GdPd7B2 [Fm-3m] / r2SCAN / formation energy from the elements: -0.35 eV/atom